Simulation summary

formula & system & method & remark & result \\
\hline
a-SiO$_2$ with F at an areal density of 4.1 × 10¹⁴ cm⁻² & etch step (*O)SiF3 + HF(g) + HF(g) → *OH + HF(g) + SiF4(g) (HF breaking the last Si-O back bond, with a second HF as the proton's relay; once the site has reacted with 2 HF), surface Si with pre-reaction bonds to F of 1.56, 1.57 and 1.57 Å and to O of 1.60 Å, of which the 1.60 Å one breaks, lateral cell area 1.45 nm² & transition-state theory on HSE06-D3(BJ)//r²SCAN+rVV10 & r2SCAN+rVV10 missed its lab check on barriers; one patch of a glass that a learned potential made; one site of one small amorphous model; the surface is metastable, as it has a lower form & log10 of the rate constant of crossing the barrier in s⁻¹ (from the adsorbed state, 25 °C) -10.7; log10 of the rate constant of crossing the barrier in s⁻¹ (from the adsorbed state, 250 °C) -1.6; log10 of the rate constant of crossing the barrier in s⁻¹ (from the adsorbed state, 600 °C) 3.2 \\
β-phase Si$_3$N$_4$ (0001) surface functionalized with NH$_2$ at 6.0 groups/nm² and NH at 6.0 groups/nm² & etch step (*N)2(*NH)SiCl + HF(g) → (*N)2SiClF···*NH2 (HF adding across the Si-N back bond (to *NH)), supercell cross-section 1.50 nm² & transition-state theory on HSE06-D3(BJ)//r²SCAN+rVV10 with a CCSD(T) cluster correction & r2SCAN+rVV10 missed its lab check on barriers; a higher saddle may lie on the way & log10 of the rate constant of crossing the barrier in s⁻¹ (from the adsorbed state, 25 °C) -19.1; log10 of the rate constant of crossing the barrier in s⁻¹ (from the adsorbed state, 250 °C) -5.6; log10 of the rate constant of crossing the barrier in s⁻¹ (from the adsorbed state, 600 °C) 1.6 \\
GaP(110) slab, otherwise clean & reaction AsH2* + H* → AsH* + H2(g) (elimination from an adsorbed fragment; the group's H leaves with the other site's H) at two bonded surface atoms (Ga-AsH2 and P-H), slab area 1.25 nm² per cell & transition-state theory on HSE06-D3(BJ)//r²SCAN+rVV10 & not checked against measurements; a lower path may exist & log10 of the rate constant of crossing the barrier in s⁻¹ (400 °C) -1.9; log10 of the rate constant of crossing the barrier in s⁻¹ (550 °C) 0.8; log10 of the rate constant of crossing the barrier in s⁻¹ (700 °C) 2.6 \\
AlN(10-10) with OH on every surface Al and H on every surface N, one per atom & reaction O-H* + Si2Cl6 → O-Si(SiCl3)Cl2* + HCl (first ligand exchange; SiCl3 = trichlorosilyl), periodic surface cell, 0.93 nm² & transition-state theory on HSE06-D3(BJ)//r²SCAN+rVV10 & r2SCAN+rVV10 missed its lab check on barriers; a barrierless path may exist; a lower path may exist & log10 of the rate constant of crossing the barrier in s⁻¹ (from the adsorbed state, 300 °C) 8.0; log10 of the rate constant of crossing the barrier in s⁻¹ (from the adsorbed state, 400 °C) 8.5 \\
otherwise H-terminated 3C-SiC(001)-(2×1) surface & reaction SiH3* + H* → SiH2* + H2(g) (elimination from an adsorbed fragment; the group's H leaves with the other site's H) at the two atoms of one dimer (Si-SiH3 and Si-H), periodic surface cell, 1.52 nm² & transition-state theory on HSE06-D3(BJ)//r²SCAN+rVV10 & not checked against measurements & log10 of the rate constant of crossing the barrier in s⁻¹ (1100 °C) 2.5; log10 of the rate constant of crossing the barrier in s⁻¹ (1350 °C) 4.2; log10 of the rate constant of crossing the barrier in s⁻¹ (1600 °C) 5.4 \\
otherwise clean GaAs(111)A-(2×2) & reaction C2H5* + H* → C2H6(g) (recombinative desorption) at two bonded surface atoms (Ga-C2H5 and As-H), periodic surface cell, 1.66 nm² & transition-state theory on RPBE//r²SCAN+rVV10 & r2SCAN+rVV10 missed its lab check on barriers; a higher saddle may lie on the way & log10 of the rate constant of crossing the barrier in s⁻¹ (400 °C) 3.0; log10 of the rate constant of crossing the barrier in s⁻¹ (550 °C) 4.8; log10 of the rate constant of crossing the barrier in s⁻¹ (700 °C) 6.1 \\
clean Si(111) 2×2 surface with Si adatoms & reaction SiH2Br2(g) → SiH2Br* + Br* (dissociative adsorption; SiH2Br goes to the Si rest atom and Br to the Si adatom) at an adatom and the nearest rest atom (bare Si and bare Si), periodic surface cell, 1.54 nm² & transition-state theory on rev-vdW-DF2//r²SCAN+rVV10 & r2SCAN+rVV10 missed its lab check on barriers; a lower path may exist & log10 of the rate constant of crossing the barrier in s⁻¹ (from the adsorbed state, 800 °C) 10.9; log10 of the rate constant of crossing the barrier in s⁻¹ (from the adsorbed state, 1000 °C) 11.1 \\
hydroxylated α-Al2O3(0001), with 15.3 bridging OH per nm² & reaction O-H* + Sn(tBu)(NMe2)3 → O-Sn(tBu)(NMe2)2* + HNMe2 (first ligand exchange), 1.37 nm² cell & transition-state theory on rev-vdW-DF2//r²SCAN+rVV10 & r2SCAN+rVV10 missed its lab check on barriers; a lower path may exist & log10 of the rate constant of crossing the barrier in s⁻¹ (from the adsorbed state, 100 °C) 2.0; log10 of the rate constant of crossing the barrier in s⁻¹ (from the adsorbed state, 200 °C) 4.2; log10 of the rate constant of crossing the barrier in s⁻¹ (from the adsorbed state, 300 °C) 5.6; log10 of the rate constant of crossing the barrier in s⁻¹ (from the adsorbed state, 400 °C) 6.6 \\
dimerized Si$_{0.5}$Ge$_{0.5}$(100)-2×1 with one H adsorbed at each end of every dimer & reaction Si-H* + SiCl4 → Si-SiCl3* + HCl (ligand exchange on a hydrogen-ended surface), periodic surface cell, 1.22 nm² & transition-state theory on rev-vdW-DF2//r²SCAN+rVV10 & not checked against measurements; one random arrangement of the alloy & log10 of the rate constant of crossing the barrier in s⁻¹ (from the adsorbed state, 300 °C) -2.4; log10 of the rate constant of crossing the barrier in s⁻¹ (from the adsorbed state, 400 °C) -0.2 \\
Ge(110) surface with each topmost Ge atom bonded to one H atom & etch step (*Ge)GeF3 → *GeF + GeF2(g) (GeF2 leaving; once the site has reacted with 2 HF), supercell cross-section 1.36 nm² & transition-state theory on HSE06-D3(BJ)//r²SCAN+rVV10 with a ωB97M-V cluster correction & r2SCAN+rVV10 missed its lab check on barriers & log10 of the rate constant of crossing the barrier in s⁻¹ (25 °C) 1.5; log10 of the rate constant of crossing the barrier in s⁻¹ (250 °C) 6.6; log10 of the rate constant of crossing the barrier in s⁻¹ (600 °C) 9.3 \\
otherwise uncovered (11-20) surface of InN & reaction OH* → O* + H* (decomposition of an adsorbed fragment; the group's H moves to a surface N atom that is three or more bonds from its site, and its O atom bonds to a surface In atom that is two bonds from its site) at two bonded surface atoms (In-OH and N-H), periodic surface cell, 1.40 nm² & transition-state theory on ωB97M-V//r²SCAN+rVV10 & r2SCAN+rVV10 missed its lab check on barriers; the reference surface relaxed to a lower form & log10 of the rate constant of crossing the barrier in s⁻¹ (400 °C) 5.7; log10 of the rate constant of crossing the barrier in s⁻¹ (550 °C) 6.9; log10 of the rate constant of crossing the barrier in s⁻¹ (700 °C) 7.7 \\
diamond(100)(2×1) with a single H on every dimer atom & etch step (*C)2(*CH)CH + HF(g) + HF(g) → (*C)2(*CH)CF + HF(g) + H2(g) (HF replacing H, with a second HF as the proton's relay), supercell cross-section 1.01 nm² & transition-state theory on rev-vdW-DF2//r²SCAN+rVV10 & r2SCAN+rVV10 missed its lab check on barriers; the saddle may be that of another motion & log10 of the rate constant of crossing the barrier in s⁻¹ (from the adsorbed state, 25 °C) -33.4; log10 of the rate constant of crossing the barrier in s⁻¹ (from the adsorbed state, 250 °C) -13.5; log10 of the rate constant of crossing the barrier in s⁻¹ (from the adsorbed state, 600 °C) -2.8 \\
RuAl(110) with 1.0 bromine atoms per square nanometre on the terrace & etch step *Ru + *Br → RuBr(g) (the Ru is an adatom, and takes Br from the terrace), 1.00 nm^2 surface supercell & transition-state theory on r²SCAN+rVV10 & not checked against measurements; r2SCAN+rVV10's magnetism here may be an artefact; the products lie above the transition state & log10 of the rate constant of crossing the barrier in s⁻¹ (25 °C) 9.4; log10 of the rate constant of crossing the barrier in s⁻¹ (250 °C) 10.7; log10 of the rate constant of crossing the barrier in s⁻¹ (600 °C) 11.4 \\
bare Nb(110) surface & reaction CoCp(CO)2 → Co(C5H5)(CO)* + CO* (dissociative adsorption), periodic surface cell, 1.23 nm² & transition-state theory on rev-vdW-DF2//r²SCAN+rVV10 & r2SCAN+rVV10 missed its lab check on barriers; a higher saddle may lie on the way & log10 of the rate constant of crossing the barrier in s⁻¹ (from the adsorbed state, 100 °C) 5.8; log10 of the rate constant of crossing the barrier in s⁻¹ (from the adsorbed state, 200 °C) 7.4; log10 of the rate constant of crossing the barrier in s⁻¹ (from the adsorbed state, 300 °C) 8.4; log10 of the rate constant of crossing the barrier in s⁻¹ (from the adsorbed state, 400 °C) 9.1 \\
Ru(10-10) with a terrace O coverage of 1.1 nm⁻² & etch step *RuO2 + *O → RuO3(g) (the Ru is an adatom, and takes O from the terrace), 0.92 nm^2 surface supercell & transition-state theory on rev-vdW-DF2//r²SCAN+rVV10 & not checked against measurements; a higher saddle may lie on the way; its electronic state is in doubt; r2SCAN+rVV10's magnetism here may be an artefact; the products lie above the transition state; the saddle may be that of another motion & log10 of the rate constant of crossing the barrier in s⁻¹ (25 °C) 1.9; log10 of the rate constant of crossing the barrier in s⁻¹ (250 °C) 6.6; log10 of the rate constant of crossing the barrier in s⁻¹ (600 °C) 9.1 \\
hydroxylated rutile-phase SnO$_2$(110) bearing 4.7 terminal and 4.7 bridging OH groups per nm² & reaction O-Sn(iPr)(NMe2)2* + H2O → O-Sn(iPr)(NMe2)(OH)* + HNMe2 (co-reactant's ligand exchange; following O-H* + Sn(iPr)(NMe2)3 → O-Sn(iPr)(NMe2)2* + HNMe2; the grafted Sn is bonded to one O of the surface), periodic surface cell, 1.29 nm² & transition-state theory on rev-vdW-DF2//r²SCAN+rVV10 & r2SCAN+rVV10 missed its lab check on barriers; a lower path may exist; sensitive to the slab's thickness & log10 of the rate constant of crossing the barrier in s⁻¹ (from the adsorbed state, 400 °C) 9.9 \\
bare Pt(111) surface & reaction N2H4 → NH2* + NH2* (dissociative adsorption), periodic surface cell, 1.07 nm² & transition-state theory on RPBE//r²SCAN+rVV10 & r2SCAN+rVV10 missed its lab check on barriers; a structure isn't fully relaxed; its electronic state is in doubt & log10 of the rate constant of crossing the barrier in s⁻¹ (from the adsorbed state, 100 °C) 2.4; log10 of the rate constant of crossing the barrier in s⁻¹ (from the adsorbed state, 200 °C) 4.6; log10 of the rate constant of crossing the barrier in s⁻¹ (from the adsorbed state, 300 °C) 6.0; log10 of the rate constant of crossing the barrier in s⁻¹ (from the adsorbed state, 400 °C) 7.0 \\
hydroxylated hexagonal La2O3(0001), with 10.0 OH per nm² & reaction O-H* + O-Zr(C5H5)(NMe2)2* → (O)2Zr(C5H5)(NMe2)* + HNMe2 (later ligand exchange; following O-H* + ZrCp(NMe2)3 → O-Zr(C5H5)(NMe2)2* + HNMe2; the grafted Zr is bonded to one O and one OH of the surface), 1.20 nm² cell & transition-state theory on HSE06-D3(BJ)//r²SCAN+rVV10 & r2SCAN+rVV10 missed its lab check on barriers; may be largely strain; other bonds change too; the products lie above the transition state & log10 of the rate constant of crossing the barrier in s⁻¹ (from the start of the path, 100 °C) 10.3; log10 of the rate constant of crossing the barrier in s⁻¹ (from the start of the path, 200 °C) 10.8; log10 of the rate constant of crossing the barrier in s⁻¹ (from the start of the path, 300 °C) 11.2; log10 of the rate constant of crossing the barrier in s⁻¹ (from the start of the path, 400 °C) 11.5 \\
otherwise clean GaN(10-10), one Mg in the nearest like top site (not bonded to the site) & reaction CH3* + H* → CH4(g) (recombinative desorption) at two bonded surface atoms (Ga-CH3 and N-H), periodic surface cell, 1.32 nm² & transition-state theory on RPBE//r²SCAN+rVV10 & r2SCAN+rVV10 missed its lab check on barriers & log10 of the rate constant of crossing the barrier in s⁻¹ (700 °C) 2.1; log10 of the rate constant of crossing the barrier in s⁻¹ (900 °C) 4.0; log10 of the rate constant of crossing the barrier in s⁻¹ (1100 °C) 5.4 \\
bare monoclinic ZrO2(-111) & reaction TiCl4 → TiCl3* + Cl* (dissociative adsorption), 1.33 nm² cell & transition-state theory on r²SCAN+rVV10 & this method missed its lab check on barriers & log10 of the rate constant of crossing the barrier in s⁻¹ (from the adsorbed state, 100 °C) 7.7; log10 of the rate constant of crossing the barrier in s⁻¹ (from the adsorbed state, 200 °C) 8.7; log10 of the rate constant of crossing the barrier in s⁻¹ (from the adsorbed state, 300 °C) 9.3; log10 of the rate constant of crossing the barrier in s⁻¹ (from the adsorbed state, 400 °C) 9.8 \\
bare GaN(10-10) & reaction AlCl3(g) → AlCl2* + Cl* (dissociative adsorption; AlCl2 goes to the N atom and Cl to the Ga atom) at two top atoms that face each other across a trough (bare Ga and bare N), periodic surface cell, 1.32 nm² & transition-state theory on RPBE//r²SCAN+rVV10 & r2SCAN+rVV10 missed its lab check on barriers & log10 of the rate constant of crossing the barrier in s⁻¹ (from the adsorbed state, 700 °C) 11.3; log10 of the rate constant of crossing the barrier in s⁻¹ (from the adsorbed state, 900 °C) 11.4; log10 of the rate constant of crossing the barrier in s⁻¹ (from the adsorbed state, 1100 °C) 11.5 \\
hydroxylated m-HfO$_2$(-111) surface with 2.3 nm⁻² terminal and 2.3 nm⁻² bridging OH & reaction O-H* + O-Mg(C5H5)* → (O)2Mg* + CpH (later ligand exchange; following O-H* + MgCp2 → O-Mg(C5H5)* + CpH; the grafted Mg is bonded to two O and one OH of the surface), slab area 1.31 nm² per cell & transition-state theory on HSE06-D3(BJ)//r²SCAN+rVV10 & r2SCAN+rVV10 missed its lab check on barriers; the products lie above the transition state & log10 of the rate constant of crossing the barrier in s⁻¹ (100 °C) -5.9; log10 of the rate constant of crossing the barrier in s⁻¹ (200 °C) -2.1; log10 of the rate constant of crossing the barrier in s⁻¹ (300 °C) 0.4; log10 of the rate constant of crossing the barrier in s⁻¹ (400 °C) 2.1 \\
non-crystalline Si$_2$N$_2$O with functional groups at areal densities of 1.7 nm⁻² (NH$_2$), 3.4 nm⁻² (OH) and 3.4 nm⁻² (NH) & etch step (*N)(*O)2Si(NH2) + HF(g) + H2O(g) → (*O)2SiF(NH2) + *NH + H2O(g) (HF breaking the Si-N back bond, with H2O as the proton's relay), Si center, neighbors before reaction O (1.63 Å), O (1.64 Å), N (1.71 Å) and N (1.72 Å), scission of the 1.72 Å bond, 1.18 nm² cell & transition-state theory on RPBE//r²SCAN+rVV10 & r2SCAN+rVV10 missed its lab check on barriers; a higher saddle may lie on the way; its edge-sharing tetrahedra may be unusually reactive; one patch of a glass that a learned potential made; one site of one small amorphous model; the surface is metastable, as it has a lower form & log10 of the rate constant of crossing the barrier in s⁻¹ (from the adsorbed state, 25 °C) -11.0; log10 of the rate constant of crossing the barrier in s⁻¹ (from the adsorbed state, 250 °C) -1.1; log10 of the rate constant of crossing the barrier in s⁻¹ (from the adsorbed state, 600 °C) 4.1 \\
clean Ge(001)-(2×1) surface & reaction Bi (second layer) + Ge (top layer) → Bi (top layer) + Ge (second layer) (direct exchange between the top two layers; the two bonded atoms swap places directly, with no adatom or vacancy to help), periodic surface cell, 2.56 nm² & transition-state theory on r²SCAN+rVV10 & not checked against measurements; its electronic state is in doubt; may be too high, as neighbouring dimers tilt alike at a saddle & log10 of the rate constant of crossing the barrier in s⁻¹ (300 °C) 6.1; log10 of the rate constant of crossing the barrier in s⁻¹ (400 °C) 7.1; log10 of the rate constant of crossing the barrier in s⁻¹ (500 °C) 7.9 \\